amorphous In-Zn-O (In:Zn = 1:1) containing one interstitial O2 molecule
functional: DD-PBE0
remark: a learned potential made the glass; not checked against measurements, and a related check on crystals missed
standard deviation across sites adjacent to voids of the effective correlation energy U: 0.44 eV